First-principles data

tetragonal AlVO4 (space group P-42_1m, No. 113), under an applied pressure of 12 GPa by MACE-MPA-0 (machine-learned potential) => volume 9.2 Å³/atom
Ti2NbVO8 (space group Cmm2), at 6 GPa by PBEsol => density of states within about 0.4 eV of the Fermi level 0.390 states/eV per atom, spin polarisation near the Fermi level 72.26 %, largest spin moment on one atom 1.113 μB
monoclinic ZrSi3O8 (space group C2/m, No. 12) by SevenNet-l3i5+D3(BJ) (machine-learned potential) => volume 9.0 Å³/atom
SnZnSi2O6 (space group C2/c), +0.75% biaxial strain in the (100) plane by HSE06@PBE => theoretical smallest direct gap 4.307 eV
orthorhombic HfTaN2 (space group Amm2, No. 38), uniaxial strain ∥ [001]: +1% by PW91 => density of states within about 0.4 eV of the Fermi level 0.315 states/eV per atom
trigonal GaAl2P3 (space group P3m1, No. 156), keeping the GaAl2As3 lattice by GW (G0W0 from PBE) => theoretical band gap 2.13 eV
cubic Sr2HfTiO6 (space group Fm-3m, No. 225), under biaxial strain of +2.4% in the (001) plane by PET-MAD-S 1.6 (machine-learned potential) => volume 13.4 Å³/atom
full-Heusler NbFe2Al (space group Fm-3m, No. 225), under biaxial strain of -1.5% in the (001) plane by PET-OMat-S (machine-learned potential) => volume 12.7 Å³/atom